Computed values

Zr$_3$Si$_2$O$_{10}$ [C2/m] by DFT-PBEsol => ⟨d$_{NN}$⟩ (Si site, 8-fold coordination) 2.185 angstrom